Simulation summary

reaction Al(CH3CH(CH2)CH3)(Me-amd)* → Al(CH3CH(CH2)CH3)* + Me-amd* on Al-terminated Ni2Al3(10-11), Me-amd: N,N'-dimethylacetamidinate by rev-vdW-DF2 (remark: this method missed its lab check; DFT didn't follow the whole path) -> activation barrier from the adsorbed reactant 0.83 eV
SiCl3CH3* → CH3* + SiCl3* on Si-terminated Mo5Si3(110) by RPBE//rev-vdW-DF2 (remark: a lower path, on which other bonds change too, may exist; only an estimate, as no saddle converged; the reactant is unbound in this method, so this means little) -> activation barrier from the adsorbed reactant 1.84 eV
reaction Si2H6* → 2 SiH3* on Co/Si-terminated CoSi(100) precovered with 3.2 Me-amd per nm², 1.56 nm² cell, Me-amd: N,N'-dimethylacetamidinate by rev-vdW-DF2 (remark: this method missed its lab check on clean surfaces' barriers; it may split as it lands; the layer has a lower arrangement that the search missed; the saddle has no imaginary mode on a rigid slab) -> activation barrier from the adsorbed reactant 0.31 eV
N2H4* → 2 NH2* on F-precovered Mo(321) (10.8 F/nm²), slab area 1.11 × 10⁻¹⁴ cm² per cell by r²SCAN+rVV10//rev-vdW-DF2 (remark: the same calculation in rev-vdW-DF2 missed its lab check on clean surfaces' barriers; the layer rearranges into a higher form than its reference, and a lower one may exist) -> activation barrier from the adsorbed reactant 0.91 eV
the reaction SiH4* → SiH3* + H* on Si-terminated NiSi2(111) precovered with 5.2 CH2CHCH2 per nm², 1.15 nm² cell by RPBE//rev-vdW-DF2 (remark: the surface itself rearranges; the layer has a lower arrangement that the search missed; the search may have missed a lower arrangement of the layer; the reactant is unbound in this method, so this means little) -> activation barrier from the adsorbed reactant 1.93 eV
CH3OH* → CH3O* + H* on Ru(0001) with 3.1 Me-amd per nm², 1.59 nm² cell, Me-amd: N,N'-dimethylacetamidinate by RPBE//rev-vdW-DF2 (remark: the reactant is unbound in this method, so this means little) -> activation barrier from the adsorbed reactant 1.73 eV
reaction OH* → H* + O* on Si/Ti-terminated C54-TiSi2(131) (axes a < b < c) by rev-vdW-DF2 (remark: this method missed its lab check; the surface itself rearranges) -> activation barrier from the adsorbed reactant 0.88 eV
the reaction cyclo[C(CH2CH3)(SiI2)CHCHCHCH]* → (EtCp)* + SiI2* on Co/Si-terminated CoSi2(110) by rev-vdW-DF2 (remark: this method missed its lab check) -> activation barrier from the adsorbed reactant 0.78 eV
reaction Al(N(CH3)2)2(CH3O)* → Al(N(CH3)2)2* + CH3O* on Al-terminated D023-ZrAl3(110) by RPBE//rev-vdW-DF2 -> activation barrier from the adsorbed reactant 0.63 eV, energy of the transition state relative to the gas-phase reactant -1.14 eV
AlCl3(ad) → AlCl2(ad) + Cl(ad) on Al/Ni-terminated NiAl(110) precovered with CO at 8.5 × 10¹⁴ cm⁻², slab area 0.94 × 10⁻¹⁴ cm² per cell by RPBE//rev-vdW-DF2 (remark: the barrier may be too high, as the path starts above the reactants' lowest state; the saddle has no imaginary mode on a rigid slab; the reactant is unbound in this method, so this means little) -> activation barrier from the adsorbed reactant 0.68 eV
ring-opening step cyclo[CCCCHCH]* → CCHCHCC* on Si/Ti-terminated Ti5Si3(0001) by optB88-vdW//rev-vdW-DF2 (remark: the same calculation in rev-vdW-DF2 missed its lab check; the program warned about an electronic state) -> activation barrier from the adsorbed reactant 1.32 eV
reaction SiH3N(CH3)2* → N(CH3)2* + SiH3* on Ni/Si-terminated NiSi(111) precovered with 1.3 iPr-amd per nm², 1.54 nm² cell, iPr-amd: N,N'-diisopropylacetamidinate by optB88-vdW//rev-vdW-DF2 (remark: the same calculation in rev-vdW-DF2 missed its lab check on clean surfaces' barriers; an adsorbed state may be short-lived; only an estimate, as no saddle converged) -> activation barrier from the adsorbed reactant 0.23 eV
reaction Co(EtCp)2* → Co(EtCp)* + (EtCp)* on Co(0001) by optB88-vdW//rev-vdW-DF2 (remark: the same calculation in rev-vdW-DF2 missed its lab check; the path may rise further; only an estimate, as no saddle converged) -> activation barrier from the adsorbed reactant 1.51 eV, energy of the transition state relative to the gas-phase reactant -0.32 eV
reaction Rh(acac)(cod)* → Rh(acac)* + cod* on Rh(211) precovered with 4.5 Si per nm², 1.78 nm² cell, acac: acetylacetonate, cod: 1,5-cyclooctadiene by r²SCAN+rVV10//rev-vdW-DF2 (remark: the same calculation in rev-vdW-DF2 missed its lab check on clean surfaces' barriers; DFT didn't follow the whole path; the slab's lower magnetic state isn't used) -> activation barrier from the adsorbed reactant 1.18 eV, energy of the transition state relative to the gas-phase reactant -2.84 eV
CHCCCHO(ads) → CHCCCO(ads) + H(ads) on the Ir(100) surface by optB88-vdW//rev-vdW-DF2 (remark: the same calculation in rev-vdW-DF2 missed its lab check) -> activation barrier from the adsorbed reactant 0.67 eV
cleavage of AlHI* into AlH* and I* on Al/Cu-terminated η2-CuAl(001) (setting with b shortest and a longest) by r²SCAN+rVV10//rev-vdW-DF2 (remark: the same calculation in rev-vdW-DF2 missed its lab check) -> activation barrier from the adsorbed reactant 0.39 eV
Ta(CH3)3(NH2)Cl2* → Ta(CH3)3Cl2* + NH2* on TaN(10-11) (ε phase, N-term.) by RPBE//rev-vdW-DF2 (remark: a bond is so stretched that an adsorbate may be little more than its pieces; a pose with a barely broken bond is lower; the barrier may be too low, as DFT didn't follow the whole path) -> activation barrier from the adsorbed reactant 0.04 eV
CH2NH2* → CH2NH* + H* on Al/Cu-terminated θ-CuAl2(101) by optB88-vdW//rev-vdW-DF2 (remark: the same calculation in rev-vdW-DF2 missed its lab check) -> activation barrier from the adsorbed reactant 1.15 eV
reaction O2* → 2 O* on Si-terminated Mo3Si(110) precovered with 17.0 O per nm², slab area 1.35 × 10⁻¹⁴ cm² per cell by rev-vdW-DF2 (remark: this method missed its lab check on clean surfaces' barriers; the surface itself rearranges; the layer rearranges into a lower form than its reference; an adsorbed state may be short-lived; it may split as it lands; the layer has a lower arrangement that the search missed; counts from the reactant's rearranged layer; the search may have missed a lower arrangement of the layer; may include a further rebuilding of the surface) -> activation barrier from the adsorbed reactant 0.51 eV
decomposition of CHNH2* into CNH2* and H* over the Mo/Si-terminated (110) facet of MoSi2 in its tetragonal phase by r²SCAN+rVV10//rev-vdW-DF2 (remark: the same calculation in rev-vdW-DF2 missed its lab check) -> activation barrier from the adsorbed reactant 0.45 eV
TaF dissociation (TaF* → Ta* + F*) on Al3Ta(110), Al terminated, at a F precoverage of 8.6 per nm², slab area 1.4 × 10⁻¹⁴ cm² per cell by optB88-vdW//rev-vdW-DF2 (remark: the same calculation in rev-vdW-DF2 missed its lab check on clean surfaces' barriers; the surface itself rearranges; the layer rearranges into a higher form than its reference, and a lower one may exist; the barrier may be too high, as the path starts above the reactants' lowest state; the saddle has no imaginary mode on a rigid slab) -> activation barrier from the adsorbed reactant 2.10 eV
loss of Cl from Al(CH3CH(CH2)CH3)3Cl* to form Al(CH3CH(CH2)CH3)3* + Cl* on the IrAl(110) facet with a mixed aluminum–iridium top layer by RPBE//rev-vdW-DF2 (remark: a bond is so stretched that an adsorbate may be little more than its pieces; the saddle has no imaginary mode on a rigid slab; the barrier may be too low, as DFT didn't follow the whole path) -> activation barrier from the adsorbed reactant 0.46 eV
SiH4* → SiH3* + H* elementary reaction on Si-terminated PtSi ((011) facet, axes b < a < c) with an F precoverage of 10.1 per nm², slab area 1.58 × 10⁻¹⁴ cm² per cell by rev-vdW-DF2 (remark: this method missed its lab check on clean surfaces' barriers; the surface itself rearranges; the layer rearranges into a lower form than its reference; an adsorbed state may be short-lived; it may split as it lands; the layer has a lower arrangement that the search missed; counts from the reactant's rearranged layer; the top may be too high, as its layer is in a higher form than the reactant's; may include a further rebuilding of the surface; the barrier may be too low, as DFT didn't follow the whole path) -> activation barrier from the adsorbed reactant 0.85 eV
reaction TiI4* → TiI3* + I* on Al-terminated γ-TiAl(110) precovered with 3.7 CH3CH(CH2)CH3 per nm², slab area 1.37 × 10⁻¹⁴ cm² per cell by rev-vdW-DF2 (remark: this method missed its lab check on clean surfaces' barriers; the surface itself rearranges; an adsorbed state may be short-lived; the layer rearranges into a higher form than its reference, and a lower one may exist; may include a further rebuilding of the surface; DFT didn't follow the whole path) -> activation barrier from the adsorbed reactant 1.39 eV
bond scission step Al(CH3)2Cl* → Al(CH3)2* + Cl* on the Al/Sc-terminated (111) facet of Al3Sc at an initial coverage of 5.2 I* per nm², slab area 1.16 × 10⁻¹⁴ cm² per cell by rev-vdW-DF2 (remark: this method missed its lab check on clean surfaces' barriers; the layer rearranges into a higher form than its reference, and a lower one may exist; the saddle has no imaginary mode on a rigid slab) -> activation barrier from the adsorbed reactant 0.41 eV
the reaction SiH2I2* → SiH2I* + I* on Ru/Si-terminated CsCl-type RuSi(110) precovered with 5.1 I per nm², 0.97 nm² cell by r²SCAN+rVV10//rev-vdW-DF2 (remark: the same calculation in rev-vdW-DF2 missed its lab check on clean surfaces' barriers; the barrier may be too low, as DFT didn't follow the whole path) -> activation barrier from the adsorbed reactant 0.83 eV, reverse activation barrier from the separately adsorbed products 1.17 eV, energy of the transition state relative to the gas-phase reactant 0.25 eV
reaction Ru(dmbd)(CO)3* → Ru(CO)3* + dmbd* on Al-terminated RuAl(100) precovered with 1.9 CH3CH(CH2)CH3 per nm², 1.61 nm² cell, dmbd: 2,3-dimethylbutadiene by RPBE//rev-vdW-DF2 (remark: DFT didn't follow the whole path; the reactant is unbound in this method, so this means little) -> activation barrier from the adsorbed reactant 0.27 eV